{"compound": "rhombohedral Hg₂Ta₃Ti₄B₁₂(0001)", "space_group": "R3̄m", "method": "the study of adsorption in HSE06 (starting from r2SCAN's structures)", "energy of oxygen adsorption with the Heyd–Scuseria–Ernzerhof (HSE06) functional [eV]": 2.52}
{"compound": "tetragonal Al₂Ag₆Ta(001)", "space_group": "I4/mmm", "system": "slab: large", "method": "the study of adsorption in HSE06 (starting from r2SCAN's structures)", "energy of oxygen adsorption with the Heyd–Scuseria–Ernzerhof (HSE06) functional [eV]": 1.48}
{"compound": "rhombohedral Ca₃SrGeSi(0001)", "space_group": "R3̄m", "system": "slab: large", "method": "the study of adsorption in HSE06 (starting from r2SCAN's structures)", "energy of oxygen adsorption with the Heyd–Scuseria–Ernzerhof (HSE06) functional [eV]": -0.86, "energy of sulfur adsorption with the Heyd–Scuseria–Ernzerhof (HSE06) functional [eV]": -2.19, "HSE06 adsorption energy of O relative to that of S [eV]": 1.32}
{"compound": "monoclinic Au₆HfY(120)", "space_group": "P2₁/m", "method": "the study of adsorption in HSE06 (starting from r2SCAN's structures)", "energy of oxygen adsorption with the Heyd–Scuseria–Ernzerhof (HSE06) functional [eV]": -0.76}
{"compound": "Pu2C3-type Y₂C₃(110)", "method": "the study of adsorption in HSE06 (starting from r2SCAN's structures)", "energy of oxygen adsorption with the Heyd–Scuseria–Ernzerhof (HSE06) functional [eV]": -2.85}
{"compound": "tetragonal Ag₂BaSiTe₄(100)", "space_group": "I4̄2m", "method": "the study of adsorption in HSE06 (starting from r2SCAN's structures)", "energy of oxygen adsorption with the Heyd–Scuseria–Ernzerhof (HSE06) functional [eV]": 0.76, "energy of sulfur adsorption with the Heyd–Scuseria–Ernzerhof (HSE06) functional [eV]": 0.27, "HSE06 adsorption energy of O relative to that of S [eV]": 0.50}
{"compound": "orthorhombic Cd₃HgTe₂Se₂(010)", "space_group": "Pmn2₁", "method": "the study of adsorption in HSE06 (starting from r2SCAN+rVV10's structures)", "energy of oxygen adsorption with the Heyd–Scuseria–Ernzerhof (HSE06) functional [eV]": 2.53, "energy of sulfur adsorption with the Heyd–Scuseria–Ernzerhof (HSE06) functional [eV]": 0.83, "HSE06 adsorption energy of O relative to that of S [eV]": 1.70}
{"compound": "chalcopyrite CdSiAs₂(110)", "method": "the study of adsorption in HSE06 (starting from r2SCAN's structures)", "energy of oxygen adsorption with the Heyd–Scuseria–Ernzerhof (HSE06) functional [eV]": 0.24, "energy of sulfur adsorption with the Heyd–Scuseria–Ernzerhof (HSE06) functional [eV]": -0.20, "HSE06 adsorption energy of O relative to that of S [eV]": 0.44}
{"compound": "tetragonal PtZnSe₂(001)", "space_group": "P4₂/mmc", "method": "the study of adsorption in HSE06 (starting from r2SCAN+rVV10's structures)", "energy of oxygen adsorption with the Heyd–Scuseria–Ernzerhof (HSE06) functional [eV]": 2.32, "energy of sulfur adsorption with the Heyd–Scuseria–Ernzerhof (HSE06) functional [eV]": 0.88, "HSE06 adsorption energy of O relative to that of S [eV]": 1.45}
{"compound": "orthorhombic Mo₂Ta₂KSi₈N₁₆(100)", "space_group": "Amm2", "method": "the study of adsorption in HSE06 (starting from r2SCAN's structures)", "energy of oxygen adsorption with the Heyd–Scuseria–Ernzerhof (HSE06) functional [eV]": 3.08}
{"compound": "orthorhombic Mo₅B₅Sb(010)", "space_group": "Cmmm", "method": "the study of adsorption in HSE06 (starting from r2SCAN's structures)", "energy of oxygen adsorption with the Heyd–Scuseria–Ernzerhof (HSE06) functional [eV]": 1.38}
{"compound": "tetragonal Sc₃Sb₂(001)", "space_group": "P4/nmm", "method": "the study of adsorption in HSE06 (starting from r2SCAN's structures)", "energy of oxygen adsorption with the Heyd–Scuseria–Ernzerhof (HSE06) functional [eV]": -0.37}